Simulation summary

Rb₄MnBr₇ in C2/m, #12
functional: r2SCAN+U+rVV10
electrons per atom (filled shells, Rb 4p): 6.0
band centre from the valence band top (filled shells, Rb 4p): -9.24 eV
electrons per atom (filled shells, Mn 3d): 5.2
band centre from the valence band top (filled shells, Mn 3d): -3.74 eV
electrons per atom (filled shells, Br 4p): 5.6
band centre from the valence band top (filled shells, Br 4p): -1.19 eV

LaPdSbH in P3m1, #156
functional: r²SCAN
reflectance (450 nm): 38 %
reflectance (550 nm): 35 %
reflectance (633 nm): 29 %
reflectance (650 nm): 28 %